Calculated properties

According to PBEsol, orthorhombic Au3 Pd3 Sn2 (space group Pmm2) has a density of electronic states g(E) within roughly 0.2 eV on either side of the Fermi level of 0.404 states/eV per atom.
According to LDA, orthorhombic Al4 Cu2 Ir1 Ni1 (space group Pmm2) has a density of electronic states g(E) within roughly 0.2 eV on either side of the Fermi level of 0.325 states/eV per atom.
At the TPSS level, A15 V3Ge (space group Pm-3n) shows a density of electronic states g(E) within roughly 0.2 eV on either side of the Fermi level of 1.522 states/eV per atom.
At the LDA level, tetragonal Bi1 Cu1 In1 (space group I4mm) shows a density of electronic states g(E) within roughly 0.2 eV on either side of the Fermi level of 0.424 states/eV per atom.
At the r²SCAN level, CsCl-type SiRu (+0.8% biaxial strain in the (001) plane) (remark: doubtful) shows a density of electronic states g(E) within roughly 0.2 eV on either side of the Fermi level of 0.109 states/eV per atom.
According to PBE, orthorhombic Si4 Ti1 V1 (space group Amm2) (+3.6% biaxial strain in the (001) plane) has a density of electronic states g(E) within roughly 0.2 eV on either side of the Fermi level of 0.532 states/eV per atom.
According to PW91, tetragonal Al2 Pt1 Rh1 (space group P4/mmm) has a density of electronic states g(E) within roughly 0.2 eV on either side of the Fermi level of 0.396 states/eV per atom and a mean carrier speed at the Fermi energy of 6.257 10⁵ m/s.
According to PBEsol, tetragonal Al1 La2 O6 Ru1 (space group I4/m) (+1% biaxial strain in the (001) plane, other dimensions held) has a density of electronic states g(E) within roughly 0.2 eV on either side of the Fermi level of 0.432 states/eV per atom, a spin polarisation in the vicinity of the Fermi level of -86.14 %, a highest spin moment of any atom of 0.545 Bohr magnetons, a strain energy of 3.035 meV per atom and an average in-plane stress (σxx + σyy)/2 (tensile > 0) of 4.198 GPa.
According to PBE+D3(BJ), trigonal Hf1 S1 Se3 W1 (space group P3m1) has a density of electronic states g(E) within roughly 0.2 eV on either side of the Fermi level of 0.162 states/eV per atom.
According to PBEsol, FeNiB2 (space group I-4m2) (-3.6% biaxial strain in the (001) plane) has a density of electronic states g(E) within roughly 0.2 eV on either side of the Fermi level of 0.584 states/eV per atom, a spin polarisation in the vicinity of the Fermi level of -21.72 % and a highest spin moment of any atom of 1.221 Bohr magnetons.
According to WC, NiCu2Ag (space group P4/mmm) (on the lattice of NiCu2Zn) has a density of electronic states g(E) within roughly 0.2 eV on either side of the Fermi level of 0.490 states/eV per atom and a highest spin moment of any atom of 0.000 Bohr magnetons.
At the rev-vdW-DF2 level, trigonal Pt3 Se5 Te1 (space group P3m1) (+0.8% biaxial strain in the (0001) plane) (remark: doubtful) shows a density of electronic states g(E) within roughly 0.2 eV on either side of the Fermi level of 0.363 states/eV per atom.
According to r²SCAN, SnTi4C3Ge2 (space group P3m1) has a density of electronic states g(E) within roughly 0.2 eV on either side of the Fermi level of 0.456 states/eV per atom.
According to rev-vdW-DF2, orthorhombic As1 Br2 Cr2 I1 (space group Pmm2) has a density of electronic states g(E) within roughly 0.2 eV on either side of the Fermi level of 0.330 states/eV per atom, a spin polarisation in the vicinity of the Fermi level of 95.55 % and a highest spin moment of any atom of 3.176 Bohr magnetons.
According to PBE, cubic Li1 Ni2 Sn1 (space group Fm-3m) (on the lattice of MnNi2Sn) has a density of electronic states g(E) within roughly 0.2 eV on either side of the Fermi level of 0.656 states/eV per atom, a mean carrier speed at the Fermi energy of 5.121 10⁵ m/s, a G_Hill of 26.42 GPa, a VRH-averaged elastic modulus E of 72.73 GPa, a stiffness matrix element C11 of 104.8 GPa and a stiffness matrix element C12 of 95.05 GPa.
At the r²SCAN+rVV10 level, TiReS2Se2 (space group P3m1) (on the lattice of SnReS2Se2) shows a density of electronic states g(E) within roughly 0.2 eV on either side of the Fermi level of 0.566 states/eV per atom, a spin polarisation in the vicinity of the Fermi level of 41.29 % and a highest spin moment of any atom of 0.407 Bohr magnetons.
According to PBEsol, TaW2N3 (space group Amm2) (-1.5% biaxial strain in the (100) plane) has a density of electronic states g(E) within roughly 0.2 eV on either side of the Fermi level of 0.424 states/eV per atom, a strain energy of 11.36 meV per atom and an average in-plane stress (σxx + σyy)/2 (tensile > 0) of -12.11 GPa.
At the LDA level, orthorhombic Mo3 N2 Ti1 (space group Imm2) shows a density of electronic states g(E) within roughly 0.2 eV on either side of the Fermi level of 0.405 states/eV per atom.
According to LAK, orthorhombic Hf1 Nb1 O4 (space group Cmmm) has a density of electronic states g(E) within roughly 0.2 eV on either side of the Fermi level of 0.408 states/eV per atom.
At the PBE level, GaZn2 (space group I4/mmm) (on the lattice of GaAl2) shows a density of electronic states g(E) within roughly 0.2 eV on either side of the Fermi level of 0.318 states/eV per atom.
According to MS2, orthorhombic Ge1 O4 W1 (space group Cmmm) has a density of electronic states g(E) within roughly 0.2 eV on either side of the Fermi level of 0.282 states/eV per atom.
At the PBEsol level, cubic Cu2 Ga1 Ir1 (space group Fm-3m) shows a density of electronic states g(E) within roughly 0.2 eV on either side of the Fermi level of 0.447 states/eV per atom and a mean carrier speed at the Fermi energy of 6.798 10⁵ m/s.
According to rSCAN, zinc blende GaBi (space group F-43m) (+1% uniaxial strain along [110]) has a density of electronic states g(E) within roughly 0.2 eV on either side of the Fermi level of 0.064 states/eV per atom.
At the PBEsol level, monoclinic Pb1 Si3 Sn6 (space group Cm) (-4.5% uniaxial strain along [100]) shows a density of electronic states g(E) within roughly 0.2 eV on either side of the Fermi level of 0.063 states/eV per atom, a strain energy of 15.93 meV per atom and a σ_uniaxial (tensile > 0) of -3.699 GPa.
At the rev-vdW-DF2 level, PbReSe4 (space group P3m1) (at 1.5 GPa) shows a density of electronic states g(E) within roughly 0.2 eV on either side of the Fermi level of 0.763 states/eV per atom, a spin polarisation in the vicinity of the Fermi level of 15.27 % and a highest spin moment of any atom of 0.683 Bohr magnetons.
At the PBE level, HfTi3N4 (space group Pm-3m) shows a density of electronic states g(E) within roughly 0.2 eV on either side of the Fermi level of 0.411 states/eV per atom.
According to r²SCAN, an ultrathin sheet of Nb1 Se4 W1 (+1% biaxial strain in its plane) has a density of electronic states g(E) within roughly 0.2 eV on either side of the Fermi level of 0.488 states/eV per atom.
At the PBEsol level, an ultrathin sheet of Fe1 Mn1 Te2 (+2% uniaxial strain in its plane, at right angles to a shortest lattice vector) shows a density of electronic states g(E) within roughly 0.2 eV on either side of the Fermi level of 0.603 states/eV per atom, a spin polarisation in the vicinity of the Fermi level of 50.16 %, a highest spin moment of any atom of 2.088 Bohr magnetons, a strain energy of 0.209 meV per atom and a uniaxial stress as force per unit width (positive for tension) of 0.097 N/m.
According to r²SCAN, rhombohedral ordered Si0.5Sn0.5 (space group R-3m) has a density of electronic states g(E) within roughly 0.2 eV on either side of the Fermi level of 0.182 states/eV per atom, a mean carrier speed at the Fermi energy of 4.486 10⁵ m/s, a G_Hill of 28.17 GPa, a VRH-averaged elastic modulus E of 72.39 GPa, a stiffness matrix element C11 of 83.99 GPa and a stiffness matrix element C12 of 36.95 GPa.
At the GFN1-xTB (tight binding) level, orthorhombic C1 Ge7 (space group Amm2) shows a density of electronic states g(E) within roughly 0.2 eV on either side of the Fermi level of 0.125 states/eV per atom.
According to PBEsol, tetragonal Ge2 La1 Ni2 (space group I4/mmm) has a density of electronic states g(E) within roughly 0.2 eV on either side of the Fermi level of 0.819 states/eV per atom.
According to PBEsol, tetragonal Br3 Ca2 P1 Sn1 (space group P4/mmm) (remark: doubtful: the k-mesh, or the interpolation on it, may be too coarse) has a density of electronic states g(E) within roughly 0.2 eV on either side of the Fermi level of 0.112 states/eV per atom.